Computed values

* monoclinic NaSbS2 in C2/c: HSE06, on the structure from r2SCAN, of the electrons alone, at long wavelengths Δn (HSE06) 0.572, refractive index from the HSE06 hybrid functional 2.562
* Ca(ClO2)2 in C2/m: HSE06, on the structure from r2SCAN, of the electrons alone, at long wavelengths Δn (HSE06) 0.304, refractive index from the HSE06 hybrid functional 1.693
* orthorhombic bismuth tantalate: HSE06, on the structure from r2SCAN, of the electrons alone, at long wavelengths Δn (HSE06) 0.057, refractive index from the HSE06 hybrid functional 2.237
* SiOS in I2₁2₁2₁, No. 24: HSE06, on the structure from r2SCAN, of the electrons alone, at long wavelengths Δn (HSE06) 0.133, refractive index from the HSE06 hybrid functional 1.819
* HgZn2(PO4)2 in P-1: HSE06, on the structure from r2SCAN, of the electrons alone, at long wavelengths Δn (HSE06) 0.146, refractive index from the HSE06 hybrid functional 1.606
* strontium thiocyanate in C2/m, No. 12: HSE06, on the structure from r2SCAN, of the electrons alone, at long wavelengths Δn (HSE06) 0.480, refractive index from the HSE06 hybrid functional 1.768
* KTa(BO3)2 in R-3: HSE06, on the structure from r2SCAN, of the electrons alone, at long wavelengths Δn (HSE06) 0.237, refractive index from the HSE06 hybrid functional 1.739
* RbAu₃Se₂ in P3̄m1, No. 164: HSE06, on the structure from r2SCAN+rVV10, of the electrons alone, at long wavelengths Δn (HSE06) 0.297, refractive index from the HSE06 hybrid functional 2.463
* cadmium(II) thiocyanate in Pm, No. 6: HSE06, on the structure from r2SCAN, of the electrons alone, at long wavelengths Δn (HSE06) 0.453, refractive index from the HSE06 hybrid functional 1.755
* BaC4O4 in I-4m2: HSE06, on the structure from r2SCAN, of the electrons alone, at long wavelengths Δn (HSE06) 0.354, refractive index from the HSE06 hybrid functional 1.652
* BaLaO(BO₃) in P6̄m2, No. 187: HSE06, on the structure from r2SCAN, of the electrons alone, at long wavelengths Δn (HSE06) 0.031, refractive index from the HSE06 hybrid functional 1.815
* WZ indium(III) arsenide: HSE06, on the structure from r2SCAN+rVV10, of the electrons alone, at long wavelengths Δn (HSE06) 0.049, refractive index from the HSE06 hybrid functional 3.360; vs lab value: InAs (phase not stated): refractive index 3.42 (below the gap)